Computed values

* amorphous InGaZnO₄ generated with a cooling rate of 270 K/ps, O atom (neighbours Ga at 1.83 Å (which has 5 O), Zn at 1.90 Å (4 O), Zn at 1.94 Å (4 O); 3.6 Å from the defect) at an O vacancy holding one H (charge +1; as H on metal; the missing O was bonded to 2 In and 2 Ga; nearest metals Ga at 1.9 Å, In at 2.2 Å, Ga at 2.6 Å, In at 2.8 Å and In at 3.5 Å): r²SCAN (remark: such values missed their lab check; a learned potential made the glass) ¹⁷O quadrupolar coupling constant C_Q 4.49 MHz, η (EFG) 0.63
* amorphous phase of In-Ga-Zn-O with 5:1:3 cation stoichiometry, O atom (bonded to 2 In and 2 Zn at 2.05 to 2.19 Å), non-defective cell, melt-quench realization 1: r²SCAN (remark: such values missed their lab check; a learned potential made the glass; the sign means little, as η is near 1) ¹⁷O quadrupolar coupling constant C_Q 2.45 MHz, η (EFG) 0.93
* amorphous In-Ga-Zn oxide (In:Ga:Zn = 4:1:1), O atom (bonded to 3 In and 1 Ga; 2.52 Å from the defect) at an O vacancy holding one H (charge -1; as H on metal; the missing O was bonded to 2 In and 2 Ga; nearest metals Ga at 1.8 Å, Ga at 2.2 Å, In at 2.3 Å, In at 2.3 Å and Ga at 3.4 Å): HSE06 on r2SCAN geometries (remark: such values missed their lab check; a learned potential made the glass; the structure isn't a minimum in HSE06; it may ionize in a larger cell; metals trap two of the electrons, and in HSE06 such forms are almost never as stable as charge +1) ¹⁷O quadrupolar coupling constant C_Q 2.68 MHz
* amorphous In-Ga-Zn oxide (In:Ga:Zn = 2:1:1), O atom (bonded to 2 In, 1 Ga and 1 Zn at 1.89 to 2.37 Å), defect-free, quenched sample 5: HSE06 on r2SCAN geometries (remark: such values missed their lab check; a learned potential made the glass) ¹⁷O quadrupolar coupling constant C_Q 3.23 MHz
* In₂O₃ in the amorphous state, O atom (bonded to 4 In; 3.58 Å from the defect) at interstitial H (charge +1; as a hydroxyl; nearest metals In at 2.4 Å, In at 2.4 Å, In at 2.8 Å, In at 2.9 Å and In at 3.3 Å): r²SCAN (remark: such values missed their lab check; a learned potential made the glass) ¹⁷O quadrupolar coupling constant C_Q -1.05 MHz, η (EFG) 0.40
* amorphous phase of In-Ga-Zn-O with 1:3:2 cation stoichiometry, O atom (bonded to 1 In, 2 Ga and 1 Zn; 3.22 Å from the defect) at interstitial H (charge -1; as H on metal; nearest metals Zn at 1.9 Å, In at 1.9 Å, Ga at 2.6 Å, In at 2.8 Å and Zn at 2.8 Å): LAK on r2SCAN geometries (remark: such values missed their lab check; a learned potential made the glass; usually not the lowest form at this charge; includes a lasting rearrangement of the glass) ¹⁷O quadrupolar coupling constant C_Q -1.91 MHz
* In-Zn-O in the amorphous phase (In:Zn at. ratio 1:1), O atom (neighbours In at 2.09 Å (which has 4 O), In at 2.12 Å (5 O), In at 2.19 Å (6 O), Zn at 2.30 Å (5 O); 2.5 Å from the defect) at interstitial H (charge -1; as H on metal; nearest metals In at 2.0 Å, In at 2.0 Å, Zn at 2.8 Å, In at 2.9 Å and In at 3.8 Å): LAK on r2SCAN geometries (remark: such values missed their lab check; a learned potential made the glass; usually not the lowest form at this charge) ¹⁷O quadrupolar coupling constant C_Q 3.11 MHz, η (EFG) 0.22
* amorphous phase of In-Ga-Zn-O with 1:3:6 cation stoichiometry, O atom (bonded to 2 In and 2 Zn; 3.00 Å from the defect) at an O vacancy (charge 0; the missing O was bonded to 4 Zn; nearest metals Zn at 1.6 Å, Zn at 1.7 Å, Zn at 1.8 Å, Zn at 1.9 Å and Zn at 2.7 Å): r²SCAN (remark: such values missed their lab check; a learned potential made the glass) ¹⁷O quadrupolar coupling constant C_Q 2.59 MHz, η (EFG) 0.60
* amorphous In-Ga-Zn oxide (In:Ga:Zn = 3:2:1), O atom (of a hydroxyl; neighbours Zn at 2.06 Å (which has 5 O), Ga at 2.11 Å (5 O), In at 2.49 Å (6 O); H at 0.970 Å; 0.97 Å from the defect) at interstitial H (charge -1; as a hydroxyl; nearest metals Zn at 2.5 Å, Ga at 2.5 Å, In at 2.7 Å, In at 2.8 Å and Ga at 3.0 Å): LAK on r2SCAN geometries (remark: such values missed their lab check; a learned potential made the glass; metals trap two of the electrons, and in HSE06 such forms are almost never as stable as charge +1) ¹⁷O quadrupolar coupling constant C_Q -6.39 MHz, η (EFG) 0.45
* amorphous phase of In-Ga-Zn-O with 1:1:2 cation stoichiometry, O atom (bonded to 2 Ga and 1 Zn; 3.56 Å from the defect) at interstitial H (charge -1; as a hydroxyl; nearest metals Zn at 2.4 Å, Ga at 2.6 Å, Ga at 2.7 Å, Zn at 3.0 Å and Ga at 3.0 Å): HSE06 on r2SCAN geometries (remark: such values missed their lab check; a learned potential made the glass; metals trap two of the electrons, and in HSE06 such forms are almost never as stable as charge +1) ¹⁷O quadrupolar coupling constant C_Q 5.51 MHz
* In-Ga-O in the amorphous phase (In:Ga at. ratio 3:1), O atom (bonded to 4 In; 3.91 Å from the defect) at interstitial H (charge -1; as a hydroxyl; nearest metals Ga at 2.5 Å, Ga at 2.5 Å, In at 2.5 Å, In at 2.6 Å and In at 2.7 Å): HSE06 on r2SCAN geometries (remark: such values missed their lab check; a learned potential made the glass; metals trap two of the electrons, and in HSE06 such forms are almost never as stable as charge +1) ¹⁷O quadrupolar coupling constant C_Q -1.87 MHz
* Ga₂O₃ in the amorphous state, O atom (bonded to 4 Ga; to 3 Ga without the defect; 3.27 Å from the defect) at an O vacancy (charge +2; the missing O was bonded to 3 Ga; nearest metals Ga at 2.0 Å, Ga at 2.1 Å, Ga at 2.7 Å, Ga at 3.0 Å and Ga at 3.0 Å): LAK on r2SCAN geometries (remark: such values missed their lab check; a learned potential made the glass) ¹⁷O quadrupolar coupling constant C_Q 3.22 MHz
* amorphous Ga-Zn oxide (Ga:Zn = 2:1), O atom (bonded to 2 Ga and 1 Zn; 3.22 Å from the defect) at an O vacancy holding one H (charge -1; as H on metal; the missing O was bonded to 2 Ga and 1 Zn; nearest metals Ga at 1.3 Å, Ga at 2.0 Å, Zn at 2.1 Å, Ga at 3.1 Å and Ga at 3.3 Å): r²SCAN (remark: such values missed their lab check; a learned potential made the glass; metals trap two of the electrons, and in HSE06 such forms are almost never as stable as charge +1; the sign means little, as η is near 1) ¹⁷O quadrupolar coupling constant C_Q -4.62 MHz, η (EFG) 0.97
* In-Zn-O in the amorphous phase (In:Zn at. ratio 1:3), O atom (bonded to 1 In and 4 Zn at 1.98 to 2.45 Å), non-defective cell, melt-quench realization 2: r²SCAN (remark: such values missed their lab check; a learned potential made the glass) ¹⁷O quadrupolar coupling constant C_Q 3.36 MHz, η (EFG) 0.67
* amorphous phase of In-Ga-Zn-O with 1:2:1 cation stoichiometry, O atom (bonded to 1 Ga and 3 Zn at 1.86 to 2.17 Å), non-defective cell, melt-quench realization 3: r2SCAN with semicore states (remark: such values missed their lab check; a learned potential made the glass) ¹⁷O quadrupolar coupling constant C_Q 1.75 MHz
* amorphous phase of In-Ga-Zn-O with 2:3:1 cation stoichiometry, O atom (neighbours Ga at 1.85 Å (which has 4 O), In at 2.09 Å (5 O), In at 2.17 Å (5 O); 2.74 Å from the defect) at an O vacancy holding one H (charge -1; as H on metal; the missing O was bonded to 2 In, 1 Ga and 1 Zn; nearest metals In at 1.5 Å, In at 1.8 Å, In at 2.6 Å, In at 2.8 Å and Ga at 3.4 Å): HSE06 on r2SCAN geometries (remark: such values missed their lab check; a learned potential made the glass; metals trap two of the electrons, and in HSE06 such forms are almost never as stable as charge +1) ¹⁷O quadrupolar coupling constant C_Q 6.02 MHz, η (EFG) 0.23